First-principles data

crystal  symmetry  theory  maximum local moment m<sub>max</sub> [Bohr magnetons]  saturation magnetic polarisation J<sub>s</sub> [T]  modulus of the electron spin polarization P(E<sub>F</sub>) [%]  ferromagnetic stabilization energy relative to the lowest competing magnetic order [meV per magnetic atom]
Sr<sub>8</sub>Fe<sub>2</sub>As<sub>2</sub>S<sub>7</sub>  C2/m, monoclinic  r²SCAN+rVV10  3.07  0.00  0.0  -186